{"formula": "amorphous In-Ga mixed oxide with a molar In-to-Ga ratio of 1:2", "case": "Ga atom (bonded to 4 O; 2.79 Å from the defect) at an O vacancy holding two H (charge +2; as one H on metal and a hydroxyl; the missing O was bonded to 3 Ga; nearest metals Ga at 2.0 Å, Ga at 2.1 Å, Ga at 2.3 Å, Ga at 2.8 Å and Ga at 3.1 Å)", "xc": "LAK on r2SCAN geometries", "remark": "such values missed their lab check; a learned potential made the glass; the sign means little, as η is near 1", "⁷¹Ga quadrupole coupling constant (C_Q) [MHz]": 21.1}
{"formula": "interstitial sulfur just below the Ni/Si-terminated (010) surface of NiSi", "case": "in the b < a < c setting, S surface density 1.7 atoms/nm², most stable site at depth d, 2.15 Å ≤ d ≤ 4.3 Å", "xc": "rev-vdW-DF2", "remark": "metastable, as a structure with a displaced host atom lies over 1 eV lower", "height of the sulfur atom over the uppermost atoms of the pristine surface [angstrom]": -2.59, "distance between S and the closest Ni atom [angstrom]": 2.15, "distance between S and the closest Si atom [angstrom]": 2.17, "Bader charge on S [e]": -1.20}
{"formula": "clean InAs(001) β2(2×4)", "case": "reaction GaCl3(g) → GaCl2* + Cl* (dissociative adsorption) at the two atoms of one dimer (bare As and bare As), dimer of the uppermost layer, lateral cell area of 2.96 nm²", "xc": "rev-vdW-DF2//r2SCAN+rVV10", "remark": "not checked against measurements", "adsorption energy of the reactant before it reacts (negative values mean binding) [eV]": -1.49, "energy of reaction, from isolated reactants to product [eV]": 0.21, "E_rxn at the most stable site found (product vs. separated reactants) [eV]": -0.58}
{"formula": "AlN(0001) slab at 75 % F coverage, counted per top-layer Al", "case": "etch step *AlF + HCl(g) → *AlF-Cl + H (on 1 N), where Cl is shared with Al (HCl splitting its H-Cl bond), at a site with one Al that starts bonded to F at 1.67, N at 1.91, N at 1.93 and N at 1.93 Å, 1.00 nm² cell", "xc": "r2SCAN+rVV10", "remark": "not checked against measurements; the polar slab has an unscreened field", "ΔE_ads prior to reaction (< 0 when bound) [eV]": -1.22}
{"formula": "product complex of the gas-phase oxygen transfer IrCp + N2O → IrOCp + N2", "case": "in the S = 1 spin state", "xc": "PBE0-D3(BJ)//ωB97X-D3(BJ)", "remark": "not checked against measurements; strong spin-orbit coupling is left out", "enthalpy relative to the separated reactants at 298 K [kJ mol⁻¹]": -347.3}
{"formula": "OH/H-terminated Si(100)-(2×1) (one of each per dimer, all OH on the same side of the dimer row)", "case": "band of the Si-O stretch of OH bonded to Si (one mode per cell) at the reacting site after the step O-H* + MoO2Cl2 → O-MoO2Cl* + HCl, 1.2 nm² per periodic cell", "xc": "DFT (PBEsol)", "remark": "not checked against measurements; the product may have lower forms; rough, from few k-points", "per-cell infrared absorption intensity summed over x and y in the surface plane [km/mol]": 200}
{"formula": "HfC (hafnium carbide)", "sg": "#225", "case": "titanium impurity atoms dissolved, chemical potentials bounded by the elemental phases or spontaneous vacancy formation, competing compounds not considered", "xc": "RPBE on r2SCAN geometries", "remark": "not checked against measurements", "activation energy for interstitial diffusion at equilibrium under Hf-rich conditions, referenced to the most stable site [eV]": 9.04, "activation energy for interstitial diffusion at equilibrium under C-rich conditions, referenced to the most stable site [eV]": 10.16}
{"formula": "layered hexagonal ZnS alloyed with Cd (50% of the cation sublattice), flat layers imposed", "case": "0 GPa, Zn24Cd24S48 quasirandom supercell, single configuration", "xc": "HSE06 on r2SCAN+rVV10 geometries", "remark": "this method missed its lab check", "computed VBM–CBM gap (counting any defect levels) [eV]": 2.42}
{"formula": "additional platinum atom in the amorphous Ta50C25N25 matrix", "case": "largest interstitial voids as initial sites, relaxed, arithmetic mean over sites", "xc": "PBEsol on r2SCAN geometries", "remark": "not checked against measurements; a learned potential made the glass; the glass settled further at some sites; an estimate, as the glass settled further at some sites", "solution energy with respect to elemental bulk Pt [eV]": 0.10}
{"formula": "HfO2(-111) (monoclinic), bare slab with 0.8 HCl per nm² added", "case": "recoil ejection of HfCl from the surface, collective outward surface-normal recoil of 22.91 eV on HfCl with its co-shared ligands, 6 Hf-O and 2 Cl-Hf substrate bonds, Hf 1.82 Å below the highest atom, 1.31 nm² cell, 0 K, one trajectory, ejecta = kicked atoms and ligands that came along, less those that separated", "xc": "r2SCAN molecular dynamics", "spin moment integrated in the departing fragment's atomic spheres at 11.8 fs [μB]": 0.00, "spin moment integrated in the departing fragment's atomic spheres at 23.8 fs [μB]": 0.00, "spin moment integrated in the departing fragment's atomic spheres at 37.3 fs [μB]": 0.00, "spin moment integrated in the departing fragment's atomic spheres at 52.3 fs [μB]": 0.00, "spin moment integrated in the departing fragment's atomic spheres at 68.8 fs [μB]": 0.00, "spin moment integrated in the departing fragment's atomic spheres at 88.3 fs [μB]": 0.00}
{"formula": "antipolar orthorhombic (Pbca) ZrO2 doped with 6.25 cat.% Lu, charge-compensated by oxygen vacancies on 1.56% of the O sites", "case": "lattice-matched to the polar phase's (001) plane under -2% biaxial strain, own minimum-energy orientation, cation disorder from a single Zr30Lu2O63 SQS", "xc": "DFT (PBEsol)", "remark": "not checked against measurements", "min(apc, bpc, cpc) [angstrom]": 4.960, "intermediate pseudocubic lattice constant [angstrom]": 5.155, "largest pseudocubic lattice parameter [angstrom]": 5.265}
{"formula": "a Ge dangling bond (backed by three Ge) near the interface of SiO2 on Ge(001)", "case": "0.7 Å into the Ge from interface 1, total charge 0, reaction: Ge• + HCl → Ge-Cl + H", "xc": "RPBE", "remark": "one path at one site in one model; the released atom ends up bonded, not free; an end point may not be fully relaxed; the reactants have a lower arrangement; not checked against measurements", "energy of reaction (final minus initial state) [eV]": -0.47}
{"formula": "bare Mo(110) surface", "case": "band of the bend of CH bonded to two C and two Mo (mixed with the C-C stretch of CH bonded to two C and two Mo; the 3rd highest in wavenumber of 7 such; 2 modes per cell) at the reacting site after the step RuCp2 → Ru(C5H5)* + C5H5*, 1.1 nm² per periodic cell", "xc": "DFT (PBEsol)", "remark": "such values missed their lab check in r2SCAN+rVV10; the product may have lower forms", "mean harmonic wavenumber weighted by IR intensity [1/cm]": 1190}
{"formula": "amorphous In2O3 (a-In2O3)", "case": "O atom (bonded to 3 In at 2.04 to 2.12 Å), quenched structure 7, no defects", "xc": "DFT (r2SCAN)", "remark": "such values missed their lab check; a learned potential made the glass", "¹⁷O C_Q [MHz]": 5.55, "electric field gradient asymmetry parameter": 0.10}
{"formula": "Q³ α-cristobalite SiO2(101) surface (4.9 SiOH nm⁻²)", "case": "band of the bend of OH bonded to Hf and Si (mixed with the torsion of OH bonded to B; the lower in wavenumber of 2 such; one mode per cell) at the reacting site after the step B-O-H* + Hf(NMe2)4 → B-O-Hf(NMe2)3* + HNMe2 (earlier: BCl3 binds at O-H and loses Cl as HCl, then H2O replaces the grafted group's Cl with OH, releasing HCl (twice)), 1.6 nm² per periodic cell", "xc": "r2SCAN+rVV10", "remark": "the product may have lower forms; less sure, as it couples to atoms that were held", "contribution of the assigned motion to the band [%]": 37}
{"formula": "Rh (rhodium)", "sg": "#225", "case": "V randomly substituted for Rh, N_defects/N_sites = 12.0/100, static ions, directional average", "xc": "r2SCAN + Kubo-Greenwood on PBEsol geometries", "ρ0 [μΩ-cm]": 29.9, "concentration-normalised residual resistivity of the defects [μΩ cm per % of sites]": 2.5}
{"formula": "alpha-alumina", "case": "C_Al–Zr_Al complex, charge +1, spin 1/2, about C3 symmetry, nucleus: Zr with 6 O at 2.00 to 2.10 Å, part of the defect, 3.07 Å from the atom with the most spin", "xc": "PBEsol on HSE06 geometries", "remark": "this charge is never the stable one", "⁹¹Zr quadrupole coupling constant CQ [MHz]": -22.8, "Voronoi spin population of the atom [electrons]": 0.014}
{"formula": "hydrogenated amorphous silicon (a-Si:H) containing 10% hydrogen (H12Si108 supercell)", "case": "reaction Si-H + CH3OH → Si-OCH3 + H2 of one molecule with one Si-H bond, one bond chosen as typical (1.49 Å), attacked Si coordinated by 1 H and 3 Si, leaving H by 1 Si", "xc": "rev-vdW-DF2 on r2SCAN+rVV10 geometries", "remark": "not checked against measurements; a learned potential made the glass; some cells of the glass have a lower form", "energy of the unreacted molecule adjacent to the bond vs. the isolated molecule and guest-free glass [eV]": -0.53}
{"formula": "MoN (molybdenum mononitride)", "sg": "#62", "case": "Fe_N defect", "xc": "PBEsol on r2SCAN geometries", "remark": "not checked against measurements; the perfect host can distort, which makes this less sure", "defect formation energy of dissolved Fe, chemical potentials set by bulk Fe and N2 [eV]": 4.96}
{"formula": "polar o-phase Hf0.5Zr0.5O2 (Pca2_1) doped with Sr on 3.12% of cation sites, with 1.56% of the O sites vacant for charge compensation and a further 1.56% vacant uncompensated", "case": "cell and ions relaxed to zero stress, single Zr16Hf15SrO62 SQS cell, single-domain state, 1 along the long axis, 3 along P measured from the fluorite phase", "xc": "DFT (LDA)", "remark": "not checked against measurements", "d33 [pm/V]": -2.5, "d31 [pm/V]": -0.1, "d32 [pm/V]": -2.1, "d15 [pm/V]": 0.4, "d24 [pm/V]": 9.7, "d33,f (clamped film, along c) [pm/V]": -3.30}
{"formula": "B on Si's site near the interface of SiO2 on Si3N4", "case": "0.8 Å into the amorphous SiO2 from interface 2, at a site bonded to 1 N + 3 O", "xc": "hybrid DFT (HSE06)", "remark": "one site in one model", "net spin moment of the cell at charge -1 [μB]": 0.00, "shortest bond distance from the B atom, to a neighbouring O, charge state -1 [angstrom]": 1.468, "atomic charge of B in the intrinsic atomic orbital basis, charge state -1 [e]": 0.59}
{"formula": "pristine GaN(10-10)", "case": "Cl atom (bonded to Ga of the surface) of reacted SiCl4 (split into Cl3Si (on Ga and N) and Cl (on Ga)), adsorbed at a surface density of 1.01 × 10¹⁴ per cm²", "xc": "HSE06 ΔSCF on r2SCAN+rVV10 geometries", "remark": "its lab check passed, but had no case like this; other products may be lower", "Cl 2p3/2 BE (vs. E_vac of the adsorbate-free surface, one-point calibration to experiment) [eV]": 203.28}
{"formula": "rutile TiO2", "sg": "P42/mnm", "case": "Mn on Ti's site, charge +1, spin 2, about C1 symmetry, nucleus: Ti with 6 O at 1.81 to 2.19 Å, 3.82 Å from the atom with the most spin, mean of 2 alike", "xc": "hybrid DFT (HSE06)", "remark": "a lower, rearranged state exists", "Voronoi spin population of the atom [electrons]": -0.014, "spin-up minus spin-down s occupation in the atom's PAW sphere [electrons]": -0.001, "Np↑ − Np↓ in the atom's PAW sphere [electrons]": -0.002, "integrated d spin density inside the atomic PAW sphere [electrons]": -0.012}
{"formula": "gas-phase reaction [Cu(iPr-amd)]2 → 2 Cu(iPr-amd)", "case": "iPr-amd: N,N'-diisopropylacetamidinato", "xc": "a collision-limit estimate on ωB97M-V//PBE0-D3(BJ)", "remark": "not checked against measurements; the functionals disagree widely", "upper-bound log10 k(p→∞) at 200 °C, with k in s⁻¹": -21.8, "upper-bound log10 k(p→∞) at 300 °C, with k in s⁻¹": -14.2, "upper-bound log10 k(p→∞) at 400 °C, with k in s⁻¹": -8.9}
{"formula": "amorphous mixed oxide of indium, gallium and zinc in the atomic proportions 1:3:2", "case": "In atom (bonded to 4 O; to 5 O without the defect; 2.63 Å from the defect) at interstitial H (charge -1; as a hydroxyl; nearest metals Ga at 2.4 Å, Zn at 2.5 Å, In at 2.6 Å, Zn at 2.8 Å and Zn at 2.8 Å)", "xc": "LAK on r2SCAN geometries", "remark": "such values missed their lab check, which had only other elements; a learned potential made the glass; metals trap two of the electrons, and in HSE06 such forms are almost never as stable as charge +1", "¹¹⁵In quadrupole coupling C_Q (eQV_zz/h) [MHz]": -257}
{"formula": "reaction Hf(MeCp)* → Hf(cyclo[C(CH2)CHCHCHCH])* + H* on Si-terminated HfSi(210) (axes b < c < a)", "xc": "harmonic transition-state theory on RPBE//rev-vdW-DF2", "remark": "the barrier may be too low, as DFT didn't follow the whole path", "log10 of the rate constant of the forward reaction in s⁻¹ at 200 °C": 3.2, "log10 of the rate constant of the forward reaction in s⁻¹ at 300 °C": 4.7, "log10 of the rate constant of the forward reaction in s⁻¹ at 400 °C": 5.8, "common logarithm of the rate constant of the back reaction in s⁻¹ per site, at 300 °C and unit coverages": 6.6}
{"formula": "amorphous mixed oxide of indium, gallium and zinc in the atomic proportions 3:2:1", "case": "Ga atom (bonded to 5 O; 2.69 Å from the defect) at interstitial H (charge +1; as a hydroxyl; nearest metals Ga at 2.4 Å, In at 2.6 Å, Ga at 2.7 Å, Ga at 2.7 Å and In at 3.2 Å)", "xc": "HSE06 on r2SCAN geometries", "remark": "such values missed their lab check; a learned potential made the glass", "⁷¹Ga quadrupole coupling constant (C_Q) [MHz]": 17.2}
{"formula": "the gas-phase dissociative ionization e⁻ + Ni(OH)(dmap) → Ni(OH)⁺ + dmap + 2 e⁻", "case": "dmap: 1-dimethylamino-2-propoxo", "xc": "B2GP-PLYP-D3(BJ)//ωB97X-D3(BJ)", "remark": "not checked against measurements", "thermochemical threshold at 0 K [eV]": 13.11}
{"formula": "amorphous mixed oxide of indium, gallium and zinc in the atomic proportions 3:1:1", "case": "In atom (neighbours O at 2.08, 2.13, 2.13, 2.14 and 2.26 Å; nearest metal Zn at 3.15 Å; 5.05 Å from the defect) at an O vacancy holding one H (charge 0; as H on metal; the missing O was bonded to 2 In and 1 Zn; nearest metals In at 1.9 Å, Zn at 2.0 Å, In at 2.5 Å, Ga at 3.3 Å and In at 3.5 Å)", "xc": "DFT (r2SCAN)", "remark": "not checked against measurements; a learned potential made the glass; it may ionize in a larger cell; this method's Ga and In couplings were 30 to 70% too small in two measured radicals; the isotropic part lacks core polarization; this form is never the stable one in HSE06", "isotropic ¹¹⁵In HFCC [MHz]": 106, "weakest principal hyperfine coupling to the indium-115 nucleus [MHz]": 105, "intermediate-magnitude principal value of the ¹¹⁵In hyperfine tensor [MHz]": 105, "¹¹⁵In hyperfine coupling tensor principal component (largest in magnitude) [MHz]": 108}
{"formula": "MgO (magnesium oxide)", "case": "Ag_Mg defect, M_tot = 1 μ_B at q = +2, M_tot = 2 μ_B at q = +1", "xc": "DD-r2SCAN", "remark": "such values missed their lab check", "Franck–Condon shift dFC in charge state +2, from the geometry of charge state +1 [eV]": 1.20, "Huang–Rhys S of the final charge state +2 after a vertical transition at the geometry of charge state +1": 17, "effective phonon frequency ħΩ for charge state +2 in the +2/+1 configuration coordinate diagram [meV]": 65, "Franck–Condon shift dFC in charge state +1, from the geometry of charge state +2 [eV]": 1.41, "Huang–Rhys S of the final charge state +1 after a vertical transition at the geometry of charge state +2": 20, "effective phonon frequency ħΩ for charge state +1 in the +2/+1 configuration coordinate diagram [meV]": 65}
{"formula": "cubic diamond (carbon)", "case": "Pt_C defect, net spin moment: 0 μB for charge 0, 1 μB for charge -1, metastable defect configuration for charge -1", "xc": "DFT (r2SCAN)", "remark": "the spin is unsure; such values missed their lab check", "Franck–Condon shift dFC in charge state 0, from the geometry of charge state -1 [eV]": 0.15, "Huang–Rhys S of the final charge state 0 after a vertical transition at the geometry of charge state -1": 3.9, "effective phonon frequency ħΩ for charge state 0 in the 0/-1 configuration coordinate diagram [meV]": 38, "Franck–Condon shift dFC in charge state -1, from the geometry of charge state 0 [eV]": 0.13, "Huang–Rhys S of the final charge state -1 after a vertical transition at the geometry of charge state 0": 3.6, "effective phonon frequency ħΩ for charge state -1 in the 0/-1 configuration coordinate diagram [meV]": 36}
{"formula": "MoP (molybdenum phosphide)", "sg": "#187", "case": "silver diffusing by the vacancy mechanism, replacing molybdenum, with a molybdenum-site vacancy as its partner", "xc": "RPBE on r2SCAN geometries", "remark": "not checked against measurements; a structure wasn't relaxed in its final electronic state; activation energies built on it missed their lab check", "in-plane migration barrier, (001) plane [eV]": 3.75, "upper-bound activation energy for migration in three dimensions [eV]": 5.14, "E_saddle,max (solute hops) − E_min (solute–vacancy pair) [eV]": 0.57}